According to r²SCAN, a (210)-oriented surface of intermetallic TbAg4Cd (space group F-43m, cubic) has an E_surf of 1.13 J m-2.

At the GGA-PBEsol level, a (001)-oriented surface of Pr3CuSi3 (praseodymium copper silicide) (space group Imm2, orthorhombic) shows an E_surf of 0.75 J m-2.

At the r²SCAN level, a (0001)-oriented surface of HfPt7Ba8Te8O48 (space group P312, trigonal) shows an E_surf of 0.87 J m-2.

According to r²SCAN, a (11-23)-oriented surface of anti-NiAs-type RhB has an E_surf of 2.15 J m-2.

According to r²SCAN, a (131)-oriented surface of intermetallic Mg2HfIn3 (space group Cmmm, orthorhombic) has an E_surf of 0.83 J m-2.

According to r2SCAN+rVV10, a (001)-oriented surface of Cd4GeSe6 (space group Cc, monoclinic) has an E_surf of 0.48 J m-2.

At the r²SCAN level, a (010)-oriented surface of SnGe3O8 (space group Immm, orthorhombic) shows an E_surf of 1.13 J m-2.

At the r²SCAN level, a (101)-oriented surface of intermetallic ZrAu (space group P4/mmm, tetragonal) shows an E_surf of 1.53 J m-2.

According to r2SCAN+rVV10, a (100)-oriented surface of ZnCdGe2As4 (space group I-4, tetragonal) has an E_surf of 0.79 J m-2.

At the r²SCAN level, the (10-11) surface of HfReSi (space group P-62m) shows an E_surf of 3.02 J m-2.

At the r²SCAN level, a (10-1)-oriented surface of AgRuS2O8 (space group C2/m, monoclinic) shows an E_surf of 0.46 J m-2.

At the r²SCAN level, the (101) surface of MgCd4Te5 (space group I-4m2) shows an E_surf of 0.35 J m-2.

According to r²SCAN, a (310)-oriented surface of Nb3As (niobium arsenide) (space group Pm-3n, cubic) has an E_surf of 2.16 J m-2.

According to r²SCAN, a (001)-oriented surface of intermetallic FeCo4Ga3 (space group P4/mmm, tetragonal) has an E_surf of 2.27 J m-2.

According to r2SCAN+rVV10, a (10-14)-oriented surface of 6H-perovskite MgBa3Sb2O9 (remark: may be polar) has an E_surf of 1.39 J m-2.

At the r²SCAN level, a (20-21)-oriented surface of NbAs (niobium arsenide) (space group P-6m2, hexagonal) shows an E_surf of 2.00 J m-2.

At the r²SCAN level, the (110) surface of AgZn2InS4 (space group I-42m) shows an E_surf of 0.49 J m-2.

At the r²SCAN level, a (310)-oriented surface of Lu3Ni6Si2 (lutetium nickel silicide) (space group Im-3m, cubic) (no spin) shows an E_surf of 2.03 J m-2.

According to r²SCAN, a (010)-oriented surface of intermetallic Zr2Co3Ni4 (space group Fmmm, orthorhombic) has an E_surf of 2.47 J m-2.

According to r2SCAN+rVV10, a (10-14)-oriented surface of BaSb2B2O7 (space group R32, rhombohedral) has an E_surf of 0.62 J m-2.

According to r²SCAN, a (110)-oriented surface of Gd3GaO6 (gadolinium gallium oxide) (space group Cmc2_1, orthorhombic) has an E_surf of 1.06 J m-2.

At the r2SCAN+rVV10 level, the (100) surface of BaCuBr3 (space group P21/c) shows an E_surf of 0.23 J m-2.

At the r2SCAN+rVV10 level, a (110)-oriented surface of Al2Ag2SeS3 (space group C2, monoclinic) shows an E_surf of 0.63 J m-2.

At the r2SCAN+rVV10 level, a (010)-oriented surface of PdTe4 (palladium telluride) (space group Pmna, orthorhombic) shows an E_surf of 0.23 J m-2.

According to r²SCAN, the (210) surface of YMg8Cu4 (space group I4/mmm) has an E_surf of 1.07 J m-2.

According to r²SCAN, a (103)-oriented surface of Sn7Be8GeAs16 (space group I-4, tetragonal) (remark: may be polar) has an E_surf of 0.92 J m-2.

According to r²SCAN, a (103)-oriented surface of PbSc2O2 (lead scandium oxide) (space group I4/mmm, tetragonal) has an E_surf of 0.83 J m-2.

At the r²SCAN level, the (001) surface of Mn10Pb3Si3 (space group Cm) (remark: perhaps lowered by a distortion) shows an E_surf of 0.79 J m-2.

According to r2SCAN+rVV10, the (100) surface of Sc2Au2Sn (space group P4/mbm) has an E_surf of 1.43 J m-2.

At the r²SCAN level, a (110)-oriented surface of intermetallic Cu2HfIn (space group Fm-3m, cubic) shows an E_surf of 1.57 J m-2.

At the r2SCAN+rVV10 level, a (20-21)-oriented surface of hexagonal RuZrAs shows an E_surf of 1.88 J m-2.

At the r²SCAN level, a (111)-oriented surface of intermetallic TiBe12 (space group I4/mmm, tetragonal) shows an E_surf of 2.41 J m-2.